4H-SiC in P63mc, Mg on Si's site next to interstitial C, on the quasi-cubic site of Si, net spin 1 μB at charge +1 and 0 μB at charge 0, in a metastable form at charge 0 | DD-r2SCAN (remark: it has rearranged away from the named sites; such barriers missed their lab check, and real ones can be far lower) | classical capture barrier from the configuration-coordinate curves (electron capture at charge +1) 2.26 eV | Marcus capture barrier (electron capture at charge +1) 0.66 eV | Marcus capture barrier (hole capture at charge 0) 0.10 eV
α-Al2O3 in R-3c, Hg on Al's site, net spin 1 μB at charge -2 and 0 μB at charge -3 | hybrid DFT (HSE06) (remark: such barriers missed their lab check, and real ones can be far lower) | classical capture barrier from the configuration-coordinate curves (electron capture at charge -2) 0.07 eV | Marcus capture barrier (electron capture at charge -2) 0.07 eV
monoclinic HfO2 in P2_1/c, complex formed by silicon replacing hafnium and silicon replacing hafnium, spin-polarized, total moment 1 μB at charge state +1 and 0 μB at charge state 0 | HISS (remark: such barriers missed their lab check, and real ones can be far lower) | classical capture barrier from the configuration-coordinate curves (electron capture at charge +1) 1.08 eV
cubic In2O3, iridium replacing indium, indium site having 6 oxygen neighbours, mean distance 2.18 Å, excess of spin-up over spin-down worth 2 μB at charge +2 and 1 μB at charge +1 | DFT (r2SCAN) (remark: from an extrapolated curve; such barriers missed their lab check, and real ones can be far lower) | classical capture barrier from the configuration-coordinate curves (electron capture at charge +2) 0.04 eV